Computed values

Y4CuAl3 [P4/mmm]
functional: DFT (r2SCAN)
average Bader volume of Y: 17.5 Å3
average Bader volume of Cu: 24.5 Å3
average Bader volume of Al: 29.5 Å3

ordered K0.5Na0.5NpBr4 [P-1]
functional: r2SCAN+U
calculated band gap: 2.59 eV